γ-titanium aluminide
functional: PBEsol
remark: not checked against measurements
Fermi surface area summed over both spins: 35.4 Å⁻²
mean Fermi velocity: 4.30 ×10⁵ m/s
density of states at the Fermi level: 0.881 states/(eV atom)

CaPt2Ge2 (calcium platinum germanide) (#129)
functional: r2SCAN
remark: not checked against measurements; the lattice has imaginary phonons at 295 K in one or more functionals
Fermi surface area summed over both spins: 22.6 Å⁻²
mean Fermi velocity: 6.58 ×10⁵ m/s
density of states at the Fermi level: 0.413 states/(eV atom)

Ta3B2 (P4/mbm)
functional: RPBE
remark: not checked against measurements
Fermi surface area summed over both spins: 20.1 Å⁻²
mean Fermi velocity: 6.50 ×10⁵ m/s
density of states at the Fermi level: 0.267 states/(eV atom)

nickel monosilicide (#59), axes labelled so that a is shorter than b
functional: RPBE
remark: not checked against measurements
Fermi surface area summed over both spins: 23.5 Å⁻²
mean Fermi velocity: 6.73 ×10⁵ m/s
density of states at the Fermi level: 0.295 states/(eV atom)

LiPt7 intermetallic (#225)
functional: TASK
remark: not checked against measurements
Fermi surface area summed over both spins: 56.8 Å⁻²
mean Fermi velocity: 5.57 ×10⁵ m/s
density of states at the Fermi level: 1.13 states/(eV atom)

half-Heusler MgPtSb
functional: LAK
remark: not checked against measurements
Fermi surface area summed over both spins: 26.5 Å⁻²
mean Fermi velocity: 9.41 ×10⁵ m/s
density of states at the Fermi level: 0.395 states/(eV atom)

Ti2AlN (P63/mmc)
functional: r2SCAN+SOC
remark: not checked against measurements
Fermi surface area summed over both spins: 22.1 Å⁻²
mean Fermi velocity: 4.33 ×10⁵ m/s
density of states at the Fermi level: 0.458 states/(eV atom)

LuNiC2 (lutetium nickel carbide) (#38)
functional: RPBE
remark: not checked against measurements; the lattice has imaginary phonons at 295 K in one or more functionals
Fermi surface area summed over both spins: 14.5 Å⁻²
mean Fermi velocity: 4.55 ×10⁵ m/s
density of states at the Fermi level: 0.256 states/(eV atom)

α-LiBi
functional: PBEsol
remark: not checked against measurements
Fermi surface area summed over both spins: 31.3 Å⁻²
mean Fermi velocity: 14.8 ×10⁵ m/s
density of states at the Fermi level: 0.319 states/(eV atom)

B19 WIr
functional: r2SCAN
remark: not checked against measurements
Fermi surface area summed over both spins: 40.5 Å⁻²
mean Fermi velocity: 6.89 ×10⁵ m/s
density of states at the Fermi level: 0.596 states/(eV atom)

Ni2Ga3 intermetallic (#164)
functional: PBEsol
remark: not checked against measurements
Fermi surface area summed over both spins: 23.8 Å⁻²
mean Fermi velocity: 7.91 ×10⁵ m/s
density of states at the Fermi level: 0.287 states/(eV atom)

L12 TaRh3 (Pm-3m)
functional: r2SCAN+SOC
remark: not checked against measurements
Fermi surface area summed over both spins: 30.2 Å⁻²
mean Fermi velocity: 6.39 ×10⁵ m/s
density of states at the Fermi level: 0.464 states/(eV atom)

D022 TaNi3 (I4/mmm)
functional: HSE06
remark: not checked against measurements
Fermi surface area summed over both spins: 22.8 Å⁻²
mean Fermi velocity: 6.86 ×10⁵ m/s
density of states at the Fermi level: 0.271 states/(eV atom)

B20 rhodium silicide
functional: r2SCAN+SOC
remark: not checked against measurements
Fermi surface area summed over both spins: 3.91 Å⁻²
mean Fermi velocity: 3.30 ×10⁵ m/s
density of states at the Fermi level: 0.124 states/(eV atom)

B2 ScRu (Pm-3m)
functional: HSE06
remark: not checked against measurements
Fermi surface area summed over both spins: 42.1 Å⁻²
mean Fermi velocity: 9.47 ×10⁵ m/s
density of states at the Fermi level: 0.457 states/(eV atom)

YNi2Ge2 (yttrium nickel germanide) (#139)
functional: r2SCAN+SOC
remark: not checked against measurements
Fermi surface area summed over both spins: 27.2 Å⁻²
mean Fermi velocity: 5.45 ×10⁵ m/s
density of states at the Fermi level: 0.597 states/(eV atom)